SrTiSi2O7 [C2, monoclinic] | r²SCAN + SOC | valence spin splitting: 0.00 meV | conduction spin splitting: 0.00 meV
AgF [P-6m2] | r²SCAN + SOC | valence spin splitting: 130 meV | conduction spin splitting: 0.00 meV
C12H24Al2F12N24Zn3 [R-3] | r²SCAN + SOC | valence spin splitting: 0.00 meV | valence spin splitting coefficient α: 0.00 eV Å | conduction spin splitting: 0.00 meV | conduction spin splitting coefficient α: 0.00 eV Å
ZnAlON [Pmc21, orthorhombic] | r²SCAN + SOC | valence spin splitting: 0.00 meV | conduction spin splitting: 0.00 meV
Na3LiAg4F8 [C2/m, monoclinic] | r²SCAN + SOC | valence spin splitting: 0.00 meV | valence spin splitting coefficient α: 0.00 eV Å | conduction spin splitting: 0.00 meV | conduction spin splitting coefficient α: 0.00 eV Å
Ca4Nb2O9 [P21/c] | r²SCAN + SOC | valence spin splitting: 0.00 meV | valence spin splitting coefficient α: 0.00 eV Å | conduction spin splitting: 0.00 meV | conduction spin splitting coefficient α: 0.00 eV Å
C11H13ClN2O2 [P21, monoclinic] | r²SCAN + SOC | valence spin splitting: 0.00 meV | conduction spin splitting: 0.00 meV
dilanthanum tritelluride [Pnma, orthorhombic] | r²SCAN + SOC | valence spin splitting: 0.00 meV | valence spin splitting coefficient α: 0.00 eV Å | conduction spin splitting: 0.00 meV | conduction spin splitting coefficient α: 0.00 eV Å
BaSr2Ca2F10 [I4/mmm, tetragonal] | r²SCAN + SOC | valence spin splitting: 0.00 meV | valence spin splitting coefficient α: 0.00 eV Å | conduction spin splitting: 0.00 meV | conduction spin splitting coefficient α: 0.00 eV Å
InI2Br [P-1] | r²SCAN + SOC | valence spin splitting: 0.00 meV | valence spin splitting coefficient α: 0.00 eV Å | conduction spin splitting: 0.00 meV | conduction spin splitting coefficient α: 0.00 eV Å
PbGa2I6 [R3, rhombohedral] | r²SCAN + SOC | valence spin splitting: 0.00 meV | valence spin splitting coefficient α: 0.06 eV Å | conduction spin splitting: 260 meV
CsNaMg2P2 [P4mm, tetragonal] | r²SCAN + SOC | valence spin splitting: 0.00 meV | conduction spin splitting: 0.00 meV | conduction spin splitting coefficient α: 0.08 eV Å
NaAgZn2F6 [C2/c, monoclinic] | r²SCAN + SOC | valence spin splitting: 0.00 meV | valence spin splitting coefficient α: 0.00 eV Å | conduction spin splitting: 0.00 meV | conduction spin splitting coefficient α: 0.00 eV Å
Fr3PbHg2F9 [P-3m1, trigonal] | r²SCAN + SOC | valence spin splitting: 0.00 meV | valence spin splitting coefficient α: 0.00 eV Å | conduction spin splitting: 0.00 meV | conduction spin splitting coefficient α: 0.00 eV Å
C9H13NO3 [P21, monoclinic] | r²SCAN + SOC | valence spin splitting: 0.00 meV | conduction spin splitting: 0.00 meV
C14H18Cl2HgN2 [P-4b2, tetragonal] | r²SCAN + SOC | valence spin splitting: 0.00 meV | conduction spin splitting: 0.00 meV